Calculated properties

With GGA-PBEsol, we obtain for Zr4NbGa3 [No. 139] a ΔE_f of -0.46 eV per atom.
Calculations on Ag7Sn2 [P-3m1] with PET-OMat-S (machine-learned potential) yield a ΔE_f of 0.00 eV per atom.
With PET-MAD-S 1.6 (machine-learned potential), we obtain for Pd2TeSeS2 [No. 1] (44% unlike-species pairs, P1 ordering) a ΔE_f of -0.33 eV per atom.
Calculations on LaGd2SnO [P4/mmm] with HSE (remark: not the ground state) yield a ΔE_f of -1.50 eV per atom.
Calculations on TiNb2Ru4Al [No. 166] (50% unlike-species pairs, R-3m ordering) with SG4 (remark: doubtful: it includes the strain energy of another functional's geometry) yield a ΔE_f of -0.54 eV per atom.
Calculations on Cu6Ga2BiSb [No. 187] with BLYP (remark: doubtful: it includes the strain energy of another functional's geometry) yield a ΔE_f of 0.32 eV per atom.
With AM05, we obtain for Ag2AuAl [No. 123] a ΔE_f of -0.08 eV per atom.
With GGA-PBEsol, we obtain for Na2AgPd3Al4 [P-4m2] a ΔE_f of -0.36 eV per atom.
Calculations on Zn5CdSnO8 [No. 71] with WC (remark: doubtful: it includes the strain energy of another functional's geometry) yield a ΔE_f of -1.31 eV per atom.
Calculations on Ta3Cu2Al4 [No. 12] with PET-OMAD-S (machine-learned potential) yield a ΔE_f of -0.16 eV per atom.
With rMS-RPBEl, we obtain for Hf4AlC2As [P-6m2] (remark: doubtful: it includes the strain energy of another functional's geometry) a ΔE_f of -0.87 eV per atom.
Calculations on Hf4AuC2As [No. 187] with PET-OMat-S (machine-learned potential) yield a ΔE_f of -0.88 eV per atom.
With r²SCAN, we obtain for CoMn [No. 62] a ΔE_f of 0.35 eV per atom.
Calculations on Li3TaS3Te [No. 160] with MACE-MPA-0 (machine-learned potential) yield a ΔE_f of -1.09 eV per atom.
Calculations on ZrTiV3Ir [No. 160] with PET-OMat-S (machine-learned potential) yield a ΔE_f of -0.40 eV per atom.
With r2SCAN+D3(BJ), we obtain for Ba2Ag2ZnO2Se2 [No. 139] a ΔE_f of -1.61 eV per atom.
With GGA-PBEsol, we obtain for AgCd2AlS4 [No. 40] a ΔE_f of -0.63 eV per atom.
Calculations on Pb2Bi2S5 [No. 156] (21% unlike-species pairs, P3m1 ordering) with PET-OMAD-S (machine-learned potential) (remark: doubtful: it includes the strain energy of another functional's geometry) yield a ΔE_f of -0.39 eV per atom.
With rev-vdW-DF2, we obtain for CaPbCl4 [No. 12] a ΔE_f of -1.92 eV per atom.
Calculations on Zr3PdNi3Bi4 [No. 6] with r²SCAN yield a ΔE_f of -0.35 eV per atom.
With r²SCAN, we obtain for WC [Fm-3m] a ΔE_f of 0.28 eV per atom. Experiment gives WC (P-6m2) a formation enthalpy of -40.2 kJ/mol, or -0.208 eV/atom (298 K).
With DFT-LDA, we obtain for B3N2As [No. 155] (remark: doubtful: it includes the strain energy of another functional's geometry) a ΔE_f of -0.62 eV per atom.
With GGA-PBEsol, we obtain for Ni6PdCo [No. 123] a ΔE_f of 0.02 eV per atom.
Calculations on NbRu5CoAl5 [I-4m2] with OFR2 (remark: doubtful: it includes the strain energy of another functional's geometry) yield a ΔE_f of -0.65 eV per atom.